Calculated properties

According to optB88-vdW//rev-vdW-DF2, SiH$_{3}$Cl adsorbate on tetragonal MoSi$_{2}$(112) (Si termination) precovered with CO at 9.7 nm⁻² (1.24 nm² cell) (remark: the same calculation in rev-vdW-DF2 missed its lab check on clean surfaces; the surface itself rearranges; the layer rearranges into a lower form than its reference; an adsorbed state may be short-lived; the layer has a lower arrangement that the search missed; may include a further rebuilding of the surface) has an adsorption energy, with more negative values meaning stronger binding of -0.42 eV and a ΔE$_{ads}$ relative to the clean surface (positive = weaker adsorption) of -0.02 eV.

At the HISS level, a nearest-neighbor $\mathrm{v_{O}}$–$\mathrm{C_{Si}}$ pair in α-quartz SiO$_{2}$ (P3$_{2}$21) (net spin 1 μB at charge +1 and 0 μB at charge 0, in a metastable form at charge 0) (remark: one charge is never the lowest (negative U)) shows a mass-weighted displacement ΔQ between charge states +1 and 0 of 11.01 amu^½ Å and a largest atomic displacement between the +1 and 0 charge states of 1.15 Å.

At the r²SCAN level, an extra oxygen atom in an interstitial position near the boundary between Al$_{2}$O$_{3}$ (amorphous) and In$_{2}$O$_{3}$(001) (bixbyite) (7.5 Å into the bixbyite In2O3 from interface 1, bonded to 1 In + 2 O at charge +2, bonded to 4 In at charge -2, Fermi level at the VBM of bixbyite In2O3, against O2 molecules) (remark: one site in one model; the defect moves or rebonds away from this site; its depth differs with its charge; not checked against measurements) shows a formation energy (q = -1) of 3.42 eV and a formation energy (q = -2) of 4.80 eV.

At the LAK on r2SCAN geometries level, an O atom (bonded to 3 In; 2.56 Å from the defect) at an O vacancy holding one H (charge +1; as H on metal; the missing O was bonded to 4 In; nearest metals In at 2.0 Å, In at 2.2 Å, In at 2.3 Å, In at 2.6 Å and In at 3.6 Å) in amorphous indium-gallium oxide (2:1 In:Ga) (remark: such values missed their lab check; a learned potential made the glass) shows a ¹⁷O C_Q of 5.18 MHz.